DFT results

Crystal	Symmetry	Method	N_5s(EF) of In in states/(eV·In atom)	N_5p(EF) of In in states/(eV·In atom)	N_5s(EF) of Sn in states/(eV·Sn atom)	N_5p(EF) of Sn in states/(eV·Sn atom)
monoclinic In4Sn5	#12	r²SCAN	0.088	0.32	0.055	0.34